Within LDA, Gd-doped polar orthorhombic ZrO2 (Pca2₁) with Gd on 6.25% of cation sites and charge-compensating vacancies on 1.56% of O sites (εxx = εyy = -2% referred to the polar phase's (001) plane, this phase's own lowest-energy orientation, one SQS realization, Zr30Gd2O63) (remark: not checked against measurements) is found to have a shortest pseudocubic lattice parameter of 4.942 Å, an intermediate pseudocubic lattice parameter of 5.111 Å and a longest pseudocubic lattice parameter of 5.250 Å.
Within PBEsol, antipolar o-ZrO2 (Pbca) doped with 6.25 cat.% Sc and with F on 3.12% of the anion sites (0 GPa, Zr30Sc2O62F2 quasirandom supercell, single configuration) (remark: not checked against measurements) is found to have a shortest pseudocubic lattice parameter of 5.020 Å, an intermediate pseudocubic lattice parameter of 5.076 Å and a longest pseudocubic lattice parameter of 5.244 Å.
monoclinic (P21/c) Hf0.5Zr0.5O2 with Lu on 6.25% of the cation sites and compensating vacancies on 1.56% of the O sites (clamped to the polar phase's (001) plane at -2% biaxial strain, in its own lowest orientation, one quasi-random Hf15Zr15Lu2O63 cell) was studied in PBEsol (remark: not checked against measurements), where its shortest pseudocubic lattice parameter equals 4.944 Å, its intermediate pseudocubic lattice parameter equals 5.143 Å and its longest pseudocubic lattice parameter equals 5.372 Å.
Within r²SCAN+rVV10, ZrO2 in the tetragonal P42/nmc structure with La replacing 12.5% of the cations, charge-balanced by vacancies on 3.12% of the O sites (εxx = εyy = 0% referred to the polar phase's (111) plane, this phase's own lowest-energy orientation, one SQS realization, Zr28La4O62) (remark: not checked against measurements; the tetragonal cell is distorted, and is tetragonal only on average) is found to have a shortest pseudocubic lattice parameter of 5.164 Å, an intermediate pseudocubic lattice parameter of 5.165 Å and a longest pseudocubic lattice parameter of 5.230 Å.
HfO2 with the monoclinic P21/c structure, Sc acceptors on 6.25% of the cation sublattice, O-site vacancies (1.56%) providing charge compensation (εxx = εyy = +2% referred to the polar phase's (001) plane, this phase's own lowest-energy orientation, one SQS realization, Hf30Sc2O63) was studied in LDA (remark: not checked against measurements), where its shortest pseudocubic lattice parameter equals 5.074 Å, its intermediate pseudocubic lattice parameter equals 5.076 Å and its longest pseudocubic lattice parameter equals 5.278 Å.
Within r²SCAN, Al,Y-codoped t-Hf0.5Zr0.5O2 (P42/nmc) with 6.25% Al and 6.25% Y on the cation sublattice and 3.12% of O sites vacant for charge compensation (0 GPa, Hf14Zr14Al2Y2O62 quasirandom supercell, single configuration) (remark: not checked against measurements; the tetragonal cell is distorted, and is tetragonal only on average) is found to have a shortest pseudocubic lattice parameter of 5.104 Å, an intermediate pseudocubic lattice parameter of 5.110 Å and a longest pseudocubic lattice parameter of 5.161 Å.
Within HSE06, tetragonal (P42/nmc) HfO2 with Al on 12.5% of the cation sites, Si on 6.25% of the cation sites and compensating vacancies on 3.12% of the O sites (stress-free, one quasi-random Hf26Al4Si2O62 cell) (remark: not checked against measurements; the tetragonal cell is distorted, and is tetragonal only on average) is found to have a shortest pseudocubic lattice parameter of 5.001 Å, an intermediate pseudocubic lattice parameter of 5.027 Å and a longest pseudocubic lattice parameter of 5.208 Å.
Within r²SCAN+rVV10, tetragonal (P42/nmc) Hf0.5Zr0.5O2 with Ti on 37.5% of the cation sites (stress-free, one quasi-random Ti12Hf10Zr10O64 cell) (remark: not checked against measurements; the tetragonal cell is distorted, and is tetragonal only on average) is found to have a shortest pseudocubic lattice parameter of 4.949 Å, an intermediate pseudocubic lattice parameter of 4.995 Å and a longest pseudocubic lattice parameter of 5.248 Å.
Within PBEsol, the nonpolar orthorhombic Pbcn polymorph of HfO2 at cation fractions of 3.12% Gd and 3.12% Ta (0 GPa, Hf30GdTaO64 quasirandom supercell, single configuration) (remark: not checked against measurements) is found to have a shortest pseudocubic lattice parameter of 4.917 Å, an intermediate pseudocubic lattice parameter of 5.205 Å and a longest pseudocubic lattice parameter of 5.718 Å.
Within r²SCAN, monoclinic (P21/c) ZrO2 (clamped to the polar phase's (101) plane at +2% biaxial strain, in its own lowest orientation) (remark: not checked against measurements) is found to have a shortest pseudocubic lattice parameter of 5.042 Å, an intermediate pseudocubic lattice parameter of 5.149 Å and a longest pseudocubic lattice parameter of 5.173 Å.
Ti:HfO2 in the non-polar Pbcn phase, 12.5% Ti on cation sites (0 GPa, Hf28Ti4O64 quasirandom supercell, single configuration) was studied in PBEsol (remark: not checked against measurements), where its shortest pseudocubic lattice parameter equals 4.865 Å, its intermediate pseudocubic lattice parameter equals 5.156 Å and its longest pseudocubic lattice parameter equals 5.680 Å.
Within PBEsol, ZrO2 with the monoclinic P21/c structure, Sc acceptors on 12.5% of the cation sublattice, O-site vacancies (3.12%) providing charge compensation (0 GPa, Zr28Sc4O62 quasirandom supercell, single configuration) (remark: not checked against measurements) is found to have a shortest pseudocubic lattice parameter of 5.144 Å, an intermediate pseudocubic lattice parameter of 5.185 Å and a longest pseudocubic lattice parameter of 5.292 Å.
monoclinic (P21/c) ZrO2 with Ce on 12.5% of the cation sites (clamped to the polar phase's (111) plane at +2% biaxial strain, in its own lowest orientation, one quasi-random Zr28Ce4O64 cell) was studied in PBEsol (remark: not checked against measurements), where its shortest pseudocubic lattice parameter equals 5.022 Å, its intermediate pseudocubic lattice parameter equals 5.158 Å and its longest pseudocubic lattice parameter equals 5.374 Å.
oxygen-deficient antipolar Pbca ZrO2 with cation fractions of 6.25% Y and 6.25% Ga compensated by vacancies at 3.12% of the oxygen positions (0 GPa, Zr28Y2Ga2O62 quasirandom supercell, single configuration) was studied in PBEsol (remark: not checked against measurements), where its shortest pseudocubic lattice parameter equals 5.053 Å, its intermediate pseudocubic lattice parameter equals 5.099 Å and its longest pseudocubic lattice parameter equals 5.198 Å.
Within LDA, HfO2 with the monoclinic P21/c structure, La acceptors on 12.5% of the cation sublattice, O-site vacancies (3.12%) providing charge compensation (0 GPa, Hf28La4O62 quasirandom supercell, single configuration) (remark: not checked against measurements) is found to have a shortest pseudocubic lattice parameter of 5.135 Å, an intermediate pseudocubic lattice parameter of 5.187 Å and a longest pseudocubic lattice parameter of 5.272 Å.
tetragonal (P42/nmc) ZrO2 with Se on 1.56% of the anion sites (fully relaxed Zr32O63Se supercell) was studied in PBEsol (remark: not checked against measurements; the tetragonal cell is distorted, and is tetragonal only on average), where its shortest pseudocubic lattice parameter equals 5.107 Å, its intermediate pseudocubic lattice parameter equals 5.107 Å and its longest pseudocubic lattice parameter equals 5.242 Å.
ZrO2 with the monoclinic P21/c structure, La acceptors on 12.5% of the cation sublattice, O-site vacancies (3.12%) providing charge compensation (0 GPa, Zr28La4O62 quasirandom supercell, single configuration) was studied in r²SCAN (remark: not checked against measurements), where its shortest pseudocubic lattice parameter equals 5.230 Å, its intermediate pseudocubic lattice parameter equals 5.277 Å and its longest pseudocubic lattice parameter equals 5.385 Å.
Within LDA, Si:ZrO2 in the antipolar Pbca phase, 9.38 cation% Si (0 GPa, Zr29Si3O64 quasirandom supercell, single configuration) (remark: not checked against measurements) is found to have a shortest pseudocubic lattice parameter of 4.961 Å, an intermediate pseudocubic lattice parameter of 5.035 Å and a longest pseudocubic lattice parameter of 5.154 Å.
Within PBEsol, ZrO2 with the monoclinic P21/c structure, Pb acceptors on 3.12% of the cation sublattice, O-site vacancies (1.56%) providing charge compensation (0 GPa, Zr31PbO63 quasirandom supercell, single configuration) (remark: not checked against measurements) is found to have a shortest pseudocubic lattice parameter of 5.121 Å, an intermediate pseudocubic lattice parameter of 5.233 Å and a longest pseudocubic lattice parameter of 5.293 Å.
monoclinic P21/c ZrO2 doped with 3.12% Ge on the cation sites (0 GPa, Zr31GeO64 quasirandom supercell, single configuration) was studied in LDA (remark: not checked against measurements), where its shortest pseudocubic lattice parameter equals 5.079 Å, its intermediate pseudocubic lattice parameter equals 5.158 Å and its longest pseudocubic lattice parameter equals 5.254 Å.
Within PBEsol, m-phase (P21/c) HfO2 containing 6.25 at.% Al on a cation basis and compensating V_O on 1.56% of the O sites, with Al successively filling adjacent cation planes parallel to (001) of the polar phase (fully relaxed Hf30Al2O63 supercell) (remark: not checked against measurements) is found to have a shortest pseudocubic lattice parameter of 5.085 Å, an intermediate pseudocubic lattice parameter of 5.148 Å and a longest pseudocubic lattice parameter of 5.267 Å.
antipolar orthorhombic (Pbca) ZrO2 with Ba on 3.12% of the cation sites and compensating vacancies on 1.56% of the O sites (stress-free, one quasi-random Zr31BaO63 cell) was studied in r²SCAN (remark: not checked against measurements), where its shortest pseudocubic lattice parameter equals 5.050 Å, its intermediate pseudocubic lattice parameter equals 5.132 Å and its longest pseudocubic lattice parameter equals 5.294 Å.
Within LDA, tetragonal (P42/nmc) HfO2 with Gd on 6.25% of the cation sites and compensating vacancies on 1.56% of the O sites (clamped to the polar phase's (001) plane at -2% biaxial strain, in its own lowest orientation, one quasi-random Hf30Gd2O63 cell) (remark: not checked against measurements) is found to have a shortest pseudocubic lattice parameter of 4.896 Å, an intermediate pseudocubic lattice parameter of 5.075 Å and a longest pseudocubic lattice parameter of 5.095 Å.
Within r²SCAN, Si:Hf0.5Zr0.5O2 in the antipolar Pbca phase, 6.25 cation% Si (εxx = εyy = -2% referred to the polar phase's (001) plane, this phase's own lowest-energy orientation, one SQS realization, Hf15Zr15Si2O64) (remark: not checked against measurements) is found to have a shortest pseudocubic lattice parameter of 4.934 Å, an intermediate pseudocubic lattice parameter of 5.105 Å and a longest pseudocubic lattice parameter of 5.213 Å.